When CrS (C2/c, No. 15) is calculated with HSE06 hybrid DFT, the calculated least direct gap is 1.71 eV.
When CaMgZnN2 (P2/m, No. 10) is calculated with r2SCAN meta-GGA, the net magnetic moment is 0.00 μB/atom.